a-GaZnO (Ga:Zn = 5:1), O atom (bonded to 2 Ga and 1 Zn; 2.98 Å from the defect) at interstitial H (charge +1; as a hydroxyl; nearest metals Ga at 2.4 Å, Zn at 2.5 Å, Ga at 3.0 Å, Ga at 3.1 Å and Ga at 3.2 Å)
functional: r²SCAN
remark: not checked against measurements; a learned potential made the glass; without the cell's charged background, about 0.2 eV higher per unit of positive charge; with the core hole its sign may differ
initial-state contribution to the O 1s binding energy shift from the average over O atoms in the defect-free film: 0.35 eV
O 1s binding energy shift in the initial-state approximation, relative to the same atom without the defect: 0.48 eV